formula  system  functional  remark  result
a-InGaZnO4 with OH coverage of 6.9 nm⁻²  surface O atom (bonded to Ga, and to Si of the adsorbate; 0.4 Å below the adsorbate-free surface's top heavy atom; one of 2 alike) beside the adsorbed product of the step O-H* + O-Si(SiCl3)Cl2* → (O)2Si(SiCl3)Cl* + HCl (earlier: Si2Cl6 binds at O-H and loses Cl as HCl; SiCl3 = trichlorosilyl), coverage 0.86 per nm²  r²SCAN on r²SCAN+rVV10 geometries  one small patch, and a learned potential made the glass; the surface is metastable, as it has a lower form; the product may have lower forms  initial-state Bader charge of O (no core hole) -1.48 e; Bader charge of O with the core hole (hole charge included) -0.85 e; range (max − min) of O 1s shifts over like atoms in the initial-state approximation 0.13 eV
amorphous HfOF2 model  reaction Hf(CH3)* + 3 F* → Hf vacancy + HfF3(CH3)(g) at a top Hf atom (originally bonded to 6 F), 1.39 nm² cell  r²SCAN+rVV10  not checked against measurements; one site of one small amorphous model  E_des of the etch product 2.83 eV
gaseous TiOF  name: fluorooxotitanium  binary-encounter-Bethe (BEB) theory on Hartree-Fock orbitals with an ωB97M-V threshold  not checked against measurements; its ionization threshold is unsure; Hartree-Fock's electronic state may differ from DFT's  total electron ionization (EI) cross-section maximum 6.14 Å²; electron energy at the ionization cross section maximum 98 eV
gas-phase dissociation In(OiPr)2⁺ → In(OiPr)⁺ + OiPr  -  ωB97M-V//ωB97X-D3(BJ)  not checked against measurements; the ion is at best metastable  energy of dissociation at 0 K 2.53 eV
gas-phase ion-pair formation e⁻ + Mo(iPrCp)H → Mo(iPrCp)⁺ (rearranged) + H⁻ + e⁻  -  r²SCAN-D4//ωB97X-D3(BJ)  not checked against measurements; a ground state's spin is unsure  thermodynamic energy threshold E_thr at 0 K 7.98 eV
Si(100)-(2×1):H with one H on each dimer atom  etch step (*Si)2(*SiH)SiH + HF(g) + H2O(g) → (*Si)2SiHF + *SiH2 + H2O(g) (HF breaking the Si-Si dimer bond, with H2O as the proton's relay), 1.18 nm² cell  r²SCAN+rVV10  not checked against measurements  E_coads of both molecules before reaction (negative if bound) -0.72 eV; net reaction energy including product desorption, relative to the separated reactants -1.25 eV; ΔE_rxn (separated reactants → adsorbed products, before desorption) -1.51 eV; energy to desorb the gaseous product 0.25 eV
the gas-phase dissociative electron attachment e⁻ + MoO2H → Mo(O)H⁻ + O  -  B2GP-PLYP-D3(BJ)//ωB97X-D3(BJ)  not checked against measurements; a ground state's spin is unsure  thermodynamic energy threshold E_thr at 0 K 5.66 eV
wurtzite GaN with Sc on an Ga site and O on an N site, paired, at the 180° domain wall on (21-30)  an IDB* with a kink every 2½ cells, whose step moves those kinks, charge +1, defect at (0.333, 0.667, 0) and (-0.333, 0.333, 0) of the non-polar parent's cell, one defect per 87 Å² of wall  LDA on r²SCAN+rVV10 geometries  not checked against measurements; uncorrected for its images' field, which can attract the wall  largest overall uphill energy for the domain wall to get past the defect, easier of the two directions 1.456 eV; E_a for domain-wall motion past the defect (overall, hard direction) 1.482 eV